HSE06 ΔSCF on r2SCAN+rVV10 geometries run on (101) surface of α-cristobalite SiO₂ with a single-silanol density of 4.9 nm⁻², O atom (in Cl4HMoO; bonded to H and Mo; donating an H bond to O) of the adsorbed product of the step O-H* + MoOCl4 → O-MoCl4(OH)*, surface coverage 0.61 nm⁻² (remark: its lab check passed, but had no case like this; the product may have lower forms) finished: core-level O 1s binding energy (from the vacuum level of the adsorbate-free surface, calibrated to one measured line) = 537.81 eV, core-level O 1s binding-energy shift (relative to the substrate's own line) = -0.14 eV
RPBE ΔSCF on r2SCAN+rVV10 geometries run on Ir(111) slab with a p(2×2) array of O adatoms in threefold fcc positions (¼ monolayer), surface O atom (bonded to 2 Ir, and to Si of the adsorbate; 0.5 Å above the adsorbate-free surface's top heavy atom) beside reacted SiH4 (split into SiH2 (on Ir and O) and 2 × H (on Ir)), surface coverage 0.98 nm⁻² (remark: its lab check passed, but had no case like this; other products may be lower) finished: core-level O 1s binding energy (from the Fermi level, calibrated to one measured line) = 529.93 eV
LAK ΔSCF on r2SCAN geometries run on monoclinic HfO2(010) between TiN(001) electrodes with 7.5 more O per nm², O atom (bonded to 2 Ti at 2.05 to 2.14 Å and 2 Hf at 2.17 to 2.18 Å; 2.1 Å into the monoclinic HfO2(010) from the electrode's outer plane) in a stack (remark: atoms' shifts narrowly missed their lab check; one small model of the interface; the oxide's binding energies are probably too high) finished: core-level O 1s binding energy (from the Fermi level, calibrated to one measured line) = 529.71 eV
PBEsol ΔSCF on r2SCAN+rVV10 geometries run on (OH + H)/Si(100)-(2×1) (one pair per dimer, all OH on one side of the row), surface O atom (bonded to 2 H; donating an H bond to F, donating an H bond to O; 1.0 Å above the adsorbate-free surface's top heavy atom) beside reacted XeF2 (split into Xe (with no bond to the surface) and 2 × F (on Si)), surface coverage 0.85 nm⁻² (remark: its lab check passed, but had no case like this; other products may be lower) finished: core-level O 1s binding energy (from the vacuum level of the adsorbate-free surface, calibrated to one measured line) = 537.08 eV
PBEsol ΔSCF on r2SCAN+rVV10 geometries run on OH-terminated amorphous HfO₂ (6.7 OH nm⁻²), O atom (bonded to C, and to Hf of the surface; accepting an H bond from O) of intact adsorbed hexafluoroacetylacetone (enol), surface coverage 0.84 nm⁻² (remark: its lab check passed, but had no case like this; one small patch, and a learned potential made the glass; at best metastable, as a reacted form is lower; a bond of the surface opens) finished: core-level O 1s binding energy (from the vacuum level of the adsorbate-free surface, calibrated to one measured line) = 536.65 eV, core-level O 1s binding-energy shift (relative to the substrate's own line) = 2.14 eV
r2SCAN ΔSCF on r2SCAN+rVV10 geometries run on OH-terminated amorphous Al₂O₃ (7.2 OH nm⁻²), surface O atom (bonded to 3 Al; 3.3 Å below the adsorbate-free surface's top heavy atom) beside intact adsorbed AlMe2(OiPr), surface coverage 0.90 nm⁻² (remark: its lab check passed, but had no case like this; one small patch, and a learned potential made the glass; the surface is metastable, as it has a lower form; a bond of the surface opens) finished: core-level O 1s binding energy (from the vacuum level of the adsorbate-free surface, calibrated to one measured line) = 536.83 eV, core-level O 1s binding-energy shift (relative to the substrate's own line) = 0.80 eV, initial-state part of the O 1s shift (relative to the substrate's own line) = 0.86 eV, final-state (screening) part of the O 1s shift (relative to the substrate's own line) = -0.06 eV
HSE06 ΔSCF on r2SCAN+rVV10 geometries run on OH-terminated amorphous InGaZnO₄ (6.9 OH nm⁻²), surface O atom (bonded to Ga, and to Si of the adsorbate; 1.0 Å below the adsorbate-free surface's top heavy atom) beside reacted SiCl4 (split into Cl3Si (on O) and Cl (on Ga)), surface coverage 0.86 nm⁻² (remark: its lab check passed, but had no case like this; one small patch, and a learned potential made the glass; the surface is metastable, as it has a lower form; other products may be lower) finished: core-level O 1s binding energy (from the vacuum level of the adsorbate-free surface, calibrated to one measured line) = 536.30 eV, core-level O 1s binding-energy shift (relative to the substrate's own line) = 1.77 eV
PBEsol ΔSCF on r2SCAN+rVV10 geometries run on bare, unpassivated (110) NiAl, O atom (bonded to Mo, and to Al of the surface; one of 2 alike) of intact adsorbed MoO2Cl2, surface coverage 1.08 nm⁻² (remark: its lab check passed, but had no case like this) finished: core-level O 1s binding energy (from the Fermi level, calibrated to one measured line) = 530.16 eV
RPBE ΔSCF on r2SCAN+rVV10 geometries run on pristine molybdenum (110) substrate, O atom (bonded to C, and to Mo of the surface) of intact adsorbed Mo(CO)6, surface coverage 0.89 nm⁻² (remark: its lab check passed, but had no case like this; partly dissociated, with a bond stretched by over 18%) finished: core-level O 1s binding energy (from the Fermi level, calibrated to one measured line) = 531.06 eV
HSE06 ΔSCF on r2SCAN+rVV10 geometries run on ZrO₂(1̄11) (monoclinic, hydroxylated, bridging OH at 4.5 nm⁻²), surface O atom (bonded to 2 Zr, and to Zr of the adsorbate; 0.4 Å below the adsorbate-free surface's top heavy atom) beside the adsorbed product of the step (O)2Zr(C5H5)(NMe2)* + H2O → (O)2Zr(C5H5)(OH)* + HNMe2 (earlier: ZrCp(NMe2)3 binds at O-H and loses NMe2 as HNMe2, then the grafted group loses NMe2 as HNMe2 to another O-H), surface coverage 0.75 nm⁻² (remark: its lab check passed, but had no case like this; the product may have lower forms) finished: core-level O 1s binding energy (from the vacuum level of the adsorbate-free surface, calibrated to one measured line) = 534.32 eV, core-level O 1s binding-energy shift (relative to the substrate's own line) = -0.31 eV
RPBE ΔSCF on r2SCAN+rVV10 geometries run on bare Ru(0001), O atom (in CO; bonded to C; one of 2 alike) of reacted Cr(CO)6 (split into C4CrO4 (on Ru) and 2 × CO (on Ru)), coverage 0.99 per nm² (remark: its lab check passed, but had no case like this; other products may be lower) finished: core-level O 1s binding energy (from the Fermi level, calibrated to one measured line) = 530.27 eV
r2SCAN ΔSCF run on a-SiO₂ between two Ru(0001) contacts (1.1 extra O/nm²), O atom (bonded to 2 Si at 1.62 to 1.67 Å with an angle of 127°; 2.6 Å from the defect's centre; 4.1 Å into the amorphous SiO2 from the electrode's outer plane) at an O vacancy (3.8 Å into the amorphous SiO2 from the electrode's outer plane) in a stack (remark: atoms' shifts narrowly missed their lab check; one small model of the interface; the oxide's binding energies are probably too high) finished: core-level O 1s binding energy (from the Fermi level, calibrated to one measured line) = 532.31 eV